Simulation summary

## bare Rh(111), surface Rh atom (bonded to 9 Rh, and to O of the adsorbate; level with the adsorbate-free surface's top heavy atom) beside intact adsorbed dicobalt hexacarbonyl tert-butylacetylene, coverage 1.01 per nm²
r2SCAN+rVV10 results
remark: at best metastable, as a reacted form is lower
length of the shortest rhodium–rhodium bond: 2.60 Å
maximum Rh–Rh bond length: 2.74 Å
Rh–O bond length to the adsorbate: 2.39 Å